[HSE06 on r2SCAN geometries] amorphous InGaZnO4 of low density (4.75 g/cm³), O atom (of a hydroxyl; neighbours Zn at 2.02 Å (which has 4 O), Zn at 2.16 Å (5 O), In at 2.31 Å (3 O); H at 0.966 Å; 0.97 Å from the defect) at interstitial H (charge -1; as a hydroxyl; nearest metals Zn at 2.6 Å, Zn at 2.6 Å, In at 2.7 Å, Ga at 2.8 Å and Ga at 3.1 Å) (remark: such values missed their lab check; a learned potential made the glass; metals trap two of the electrons, and in HSE06 such forms are almost never as stable as charge +1): ¹⁷O QCC (C_Q) = -6.64 MHz, asymmetry η_Q of the quadrupole coupling tensor = 0.71